DFT results

Ga5In3P8 (P3m1, No. 156) by GFN1-xTB (tight binding) → elastic stiffness constant C44 27.05 GPa, Hill-averaged Poisson ratio 0.295, empirically estimated Vickers hardness 5.104 GPa, longitudinal acoustic velocity (polycrystalline average) 5.303 km s⁻¹, polycrystalline shear wave velocity 2.860 km s⁻¹, Debye temperature from elastic constants 331.2 K